Calculations on a (100)-oriented surface of Ca2Mg5Y (I4/mmm) (10.7 Å film) with r2SCAN+D3(BJ)-ATM yield a surface energy γ of 0.84 J m-2. Calculations on a (11-20)-oriented surface of NaTbSe2 (R-3m) (8.2 Å film) with MACE-MPA-0 (machine-learned potential) yield a surface energy γ of 0.65 J m-2. With PBEsol, we obtain for MgCd4S5 (I-4) a static dielectric constant of 8.9. With LDA, we obtain for a neutral Ga vacancy (site 2 of 8) in Ga8P7As (P1) (32-atom cell) a calculated largest Eg near the Fermi energy of 1.136 eV and a calculated energy gap between occupied and unoccupied states of 0.000 eV. Calculations on a neutral La vacancy in LaYP2 (P4/mmm) (32-atom cell) with PBEsol yield a DOS near EF (about ±0.4 eV) of 0.374 states/eV per atom. With BEEF-vdW, we obtain for a (100)-oriented surface of Cu8In (I4/mmm) (15.5 Å film) (remark: doubtful) a DOS near EF (about ±0.2 eV) of 0.337 states/eV per atom. Calculations on Sr2PtCu3As4 (P-4m2) with LDA yield a DOS near EF (about ±0.4 eV) of 0.394 states/eV per atom. With PBEsol, we obtain for a (110) film of ScCuSe2 (about 11 Å thick (on the ordered crystal's own axes), with S for the outermost Se) a mean distance to the closest neighbouring atom of 2.365 Å, a thickness d from the bottommost to the topmost atom of 10.09 Å and a substituent–host nearest-neighbor distance in the film of 2.211 Å. With r2SCAN+D3(BJ), we obtain for a sheet of HfSn4S9Se (Cm) (1 layer) an E_vac − E_CBM of 5.58 eV. Calculations on Co4AgAl5 (P4/mmm) with PBEsol yield a bulk modulus of 164 GPa. Calculations on a (100)-oriented surface of BeHgS2 (Pmn21) (7.4 Å film) with LDA yield a calculated minimum direct band gap of 2.004 eV. With PBEsol, we obtain for a neutral iridium-site vacancy (V_Ir) in NbIrCu4 (F-43m) (24-atom cell) a DOS near EF (about ±0.4 eV) of 0.476 states/eV per atom. Calculations on RuIrS4 (P21/c) with r2SCAN yield a mean bond length at the Ir site for 6-fold coordination of 2.360 Å and a mean bond length at the Ru site for 6-fold coordination of 2.346 Å. With PBEsol, we obtain for HfRu6Zn (P-6m2) a ΔEf of 0.05 eV per atom. Calculations on lead substituting for indium (Pb_In) (site 2 of 2) in In3GaAs4 (Pmm2) (1 in 12) with r2SCAN yield a substitution energy E_sub of 1.37 eV. With MS-B86bl, we obtain for MgNiZn11 (P-1) a DOS near EF (about ±0.4 eV) of 0.309 states/eV per atom.